DFT results

- Sn4Ge3 in C2/m: r2SCAN DOS within ~0.2 eV of EF 0.446 states/eV per atom